First-principles data

We ran DFT (r2SCAN) on Sc4Ni2InGe4 [C2/m] and found that its imaginary part of the interband dielectric function at 3 eV is 16 and its imaginary part of the interband dielectric function at 5 eV is 9.3.

When Sc2Ni [Fd-3m, no. 227] is calculated with DFT (r2SCAN), the imaginary part of the interband dielectric function at 3 eV is 14 and the imaginary part of the interband dielectric function at 5 eV is 7.1.

We ran r2SCAN+rVV10 on La6Ge3SeS2 [C2/m, no. 12] and found that its imaginary part of the interband dielectric function at 3 eV is 7.6 and its imaginary part of the interband dielectric function at 5 eV is 7.3.

When Ca2RhPd3Ge4 [P-4m2, no. 115] is calculated with DFT (r2SCAN), the imaginary part of the interband dielectric function at 0.5 eV is 49, the imaginary part of the interband dielectric function at 0.75 eV is 53, the imaginary part of the interband dielectric function at 1 eV is 39, the imaginary part of the interband dielectric function at 1.25 eV is 33, the imaginary part of the interband dielectric function at 1.5 eV is 22 and the imaginary part of the interband dielectric function at 2 eV is 15.

We ran r2SCAN+rVV10 on ZrSbS4 [C2/m, no. 12] and found that its imaginary part of the interband dielectric function at 0.5 eV is 0.00, its imaginary part of the interband dielectric function at 0.75 eV is 0.16, its imaginary part of the interband dielectric function at 1 eV is 0.32, its imaginary part of the interband dielectric function at 1.25 eV is 0.89, its imaginary part of the interband dielectric function at 1.5 eV is 2.1 and its imaginary part of the interband dielectric function at 2 eV is 6.2.

When La4Mg5Ge6 [Cmc2_1, no. 36] is calculated with DFT (r2SCAN), the imaginary part of the interband dielectric function at 3 eV is 16 and the imaginary part of the interband dielectric function at 5 eV is 7.9.

When Pd9Cu2Bi [P4/mmm, no. 123] is calculated with DFT (r2SCAN), the imaginary part of the interband dielectric function at 3 eV is 11 and the imaginary part of the interband dielectric function at 5 eV is 6.1.

We ran DFT (r2SCAN) on Pd2AgCd3 [P4/mmm, no. 123] and found that its imaginary part of the interband dielectric function at 0.5 eV is 60, its imaginary part of the interband dielectric function at 0.75 eV is 26, its imaginary part of the interband dielectric function at 1 eV is 14, its imaginary part of the interband dielectric function at 1.25 eV is 7.7, its imaginary part of the interband dielectric function at 1.5 eV is 5.4 and its imaginary part of the interband dielectric function at 2 eV is 5.2.